Simulation summary

- a Si dangling bond (backed by three N) with As in place of the Si near the interface of Si3N4 on the polar faces of Al0.25Ga0.75N, 5.1 Å into the amorphous Si3N4 from interface 2, the N face, (000-1), of Al0.25Ga0.75N against Si3N4: DFT-HSE06 (remark: one site in one model) total spin magnetization in charge state -1 1 μB, nearest-neighbour distance of the As atom (As–N), q = -1 1.838 Å, intrinsic atomic orbital charge, As atom, q = -1 0.65 e, maximum on-site spin moment from Hirshfeld partitioning, on As, charge state -1 0.56 μB
- the reaction Ir(C2H4)2(acac)* → Ir(C2H4)2* + acac* on Ir(111) precovered with 23.0 B per nm², 1.61 nm² cell, acac: acetylacetonate: harmonic transition-state theory on RPBE//rev-vdW-DF2 (remark: the layer has a lower arrangement that the search missed; the barrier may be too high, as the path starts above the reactants' lowest state; the search may have missed a lower arrangement of the layer; the saddle is mainly another motion than the bond's breaking; may be too fast, as any rise to the separated fragments isn't counted) log10 of the forward rate constant in s⁻¹ at 200 °C 10.3, log10 of the forward rate constant in s⁻¹ at 300 °C 10.9, log10 of the forward rate constant in s⁻¹ at 400 °C 11.3, log10 of the reactive sticking coefficient at 300 °C -5.2